Calculated properties

formula; system; functional; remark; adsorption energy (negative if bound) [eV]
C2H6 on clean Ni(111); coverage 1.20 per nm², intact; vdW-DF2; the same calculation in r2SCAN+rVV10 missed its lab check; -0.21
MgCp2 adsorbed on fluorinated wurtzite ZnO(10-10), with 11.9 F per nm²; coverage 0.75 per nm², intact; HSE06-D3//r2SCAN+rVV10; "not checked against measurements; partly dissociated, with a bond stretched by over 18%; the gap nearly closes, so it's sensitive to the cell and method; the surface is metastable, as it has a lower form; a bond of the surface opens"; -1.65
AlMe2Cl adsorbed on bare β-Si3N4(0001); coverage 0.67 per nm², intact; CCSD(T)-corrected RPA+rSE//r2SCAN+rVV10; "not checked against measurements; counts from the monomer, though the vapour can be largely dimers; the surface is metastable, as it has a lower form; at best metastable, as a reacted form is lower in r2SCAN+rVV10"; -4.11
HNEt2 adsorbed on TiN(111), with a full layer of NH in the places of the next N; coverage 1.08 per nm², intact; rev-vdW-DF2; "not checked against measurements; an idealized termination"; -0.45